First-principles data

HSE06 on r2SCAN+rVV10 geometries run on Ba-doped Pbcn HfO2 (3.12 cat.% Ba) with compensating O vacancies on 1.56% of O sites, film constrained in plane to the (001) net of the polar phase, biaxially strained by 0%, own lowest-energy orientation, alloy modeled by one Hf31BaO63 SQS (remark: not checked against measurements) finished: theoretical band gap (counting any defect levels) = 5.60 eV
HSE06 on r2SCAN+rVV10 geometries run on rutile TiO2 with 2 Al for Ti and 1 O vacancy in 16 formula units, lowest arrangement found, (100) film at -2% biaxial strain, space group Cm (remark: not checked against measurements; the rutile cell can't hold a distortion that may lower it) finished: theoretical band gap = 3.58 eV
r2SCAN+rVV10 run on wurtzite BeO with Mg on 16.7% of the cation sites, stress-free, one quasi-random Be40Mg8O48 cell (remark: the same calculation in HSE06 missed its lab check) finished: theoretical band gap (counting any defect levels) = 7.09 eV
HSE06 on r2SCAN+rVV10 geometries run on brookite TiO2 with 2 Lu for Ti and 1 O vacancy in 8 formula units, lowest arrangement found, stress-free, space group P-1 (remark: not checked against measurements; the brookite cell is partly reconstructed; the brookite cell's phonons weren't tested; 4f levels left out) finished: theoretical band gap = 4.24 eV
DFT-PBEsol run on t-phase ZrO2 (P42/nmc) doped with 3.12% Ta (cation-site basis) and 1.56% N (anion-site basis), fully relaxed, single Zr31TaO63N SQS (remark: not checked against measurements) finished: theoretical band gap (counting any defect levels) = 3.58 eV
DFT (LDA) run on lanthanum and niobium co-doped tetragonal-phase HfO2 (P42/nmc), at 6.25% and 6.25% of cation sites, respectively, fully relaxed, single Hf28La2Nb2O64 SQS (remark: not checked against measurements) finished: theoretical band gap (counting any defect levels) = 3.20 eV
DFT (LDA) run on monoclinic (P21/c) Hf0.5Zr0.5O2 with Y on 6.25% of the cation sites and compensating vacancies on 1.56% of the O sites, clamped to the polar phase's (001) plane at -3% biaxial strain, in its own lowest orientation, one quasi-random Hf15Zr15Y2O63 cell (remark: not checked against measurements) finished: theoretical band gap (counting any defect levels) = 3.59 eV
HSE06 on r2SCAN+rVV10 geometries run on polar orthorhombic (Pca21) HfO2, (111) film at +1% biaxial strain (remark: not checked against measurements) finished: theoretical band gap = 6.11 eV
HSE06 on r2SCAN+rVV10 geometries run on (Ca, Zr) co-doped layered hexagonal AlN with 8.33% Ca and 8.33% Zr on the cation sites, layers held flat, fully relaxed, single Al40Ca4Zr4N48 SQS (remark: this method missed its lab check) finished: theoretical band gap (counting any defect levels) = 2.87 eV
DD-PBE0 on r2SCAN+rVV10 geometries run on RP-phase Sr3Ti2O7 co-doped with 1 La at the Sr site and 1 Sc at the Ti site per 2 f.u., relaxed to zero stress, lowest-energy configuration sampled, SG P1 (remark: not checked against measurements) finished: theoretical band gap = 3.53 eV
HSE06 on r2SCAN+rVV10 geometries run on AlN (wurtzite), Zr content 6.25% of cation sites, compensating cation vacancies 2.08% of cation sites, (0001) film, biaxial strain ε = +3%, one quasi-random cation arrangement in an Al44Zr3N48 cell (remark: this method missed its lab check) finished: theoretical band gap (counting any defect levels) = 3.79 eV
DFT-PBEsol run on Hf0.5Zr0.5O2 (polar orthorhombic, Pca2_1) co-doped with Gd on 6.25% and Sc on 6.25% of cation sites, with charge-compensating vacancies on 3.12% of the O sublattice, fully relaxed, single Hf14Zr14Gd2Sc2O62 SQS (remark: not checked against measurements; the polar phase is strongly distorted; 4f levels left out) finished: theoretical band gap (counting any defect levels) = 3.83 eV
DFT (LDA) run on perovskite SrTiO3, (110) film clamped to the lattice of LaNiO3, space group Imma (remark: not checked against measurements) finished: theoretical band gap = 2.03 eV
HSE06 on r2SCAN+rVV10 geometries run on polar orthorhombic (Pca21) HfO2 with Si on 6.25% of the cation sites, ε = -2% (biaxial), (111) film, Hf30Si2O64 SQS supercell, uniform P reversal along the tetragonal-mediated path (remark: the tetragonal structure is distorted) finished: theoretical band gap (at the transition state) = 6.17 eV
DFT-HSE06 run on wurtzite BeO with Zn on 41.7% of the cation sites, stress-free, one quasi-random Be28Zn20O48 cell (remark: this method missed its lab check) finished: theoretical band gap (counting any defect levels) = 4.87 eV
HSE06 on r2SCAN+rVV10 geometries run on ZrO2 in the antipolar Pbca structure with a cation-site Ti doping level of 6.25%, film constrained in plane to the (111) net of the polar phase, biaxially strained by -1%, own lowest-energy orientation, alloy modeled by one Zr30Ti2O64 SQS (remark: not checked against measurements) finished: theoretical band gap (counting any defect levels) = 4.69 eV
HSE06 on r2SCAN+rVV10 geometries run on h-BN-like ZnO with 33.3% Be substitution on the cation sublattice, layers constrained to be planar, fully relaxed, single Zn32Be16O48 SQS (remark: this method missed its lab check) finished: theoretical band gap (counting any defect levels) = 3.63 eV
DFT-r2SCAN run on (Be, Sn)-codoped w-AlN with Be on 4.17% and Sn on 4.17% of cation sites, fully relaxed, single Al44Be2Sn2N48 SQS (remark: the same calculation in HSE06 missed its lab check) finished: theoretical band gap (counting any defect levels) = 3.98 eV
HSE06 on r2SCAN+rVV10 geometries run on HfO2 (polar orthorhombic, Pca2_1) co-doped with Al on 3.12% and Sc on 3.12% of cation sites, with charge-compensating vacancies on 1.56% of the O sublattice, unstressed, a single quasi-random Hf30AlScO63 supercell, uniform P reversal in which polar and spacer layers trade places (remark: another path to the same state is lower) finished: theoretical band gap (at the transition state) = 5.40 eV
r2SCAN+rVV10 run on polar orthorhombic (Pca21) Hf0.75Zr0.25O2 with Sr on 3.12% of the cation sites and compensating vacancies on 1.56% of the O sites, stress-free, one quasi-random Hf23Zr8SrO63 cell (remark: not checked against measurements) finished: theoretical band gap (counting any defect levels) = 4.00 eV
r2SCAN+rVV10 run on layered hexagonal (held flat) GaN with In on 41.7% of the cation sites, stress-free, one quasi-random Ga28In20N48 cell (remark: the same calculation in HSE06 missed its lab check) finished: theoretical band gap (counting any defect levels) = 1.03 eV
DFT-r2SCAN run on monoclinic (P21/c) HfO2 with Y on 12.5% of the cation sites and compensating vacancies on 3.12% of the O sites, clamped to the polar phase's (111) plane at +2% biaxial strain, in its own lowest orientation, one quasi-random Hf28Y4O62 cell (remark: not checked against measurements) finished: theoretical band gap (counting any defect levels) = 4.29 eV
HSE06 on r2SCAN+rVV10 geometries run on Mg/Ti co-doped zinc-blende Al0.67Sc0.33N (8.33% Mg and 8.33% Ti, as fractions of cation sites), fully relaxed, single Al24Sc16Ti4Mg4N48 SQS (remark: this method missed its lab check) finished: theoretical band gap (counting any defect levels) = 3.13 eV
DFT-PBEsol run on rocksalt MgO/BeO (110) superlattice, alternating 4 and 2 cation planes, zero stress, space group P21 (remark: not checked against measurements) finished: theoretical band gap = 4.71 eV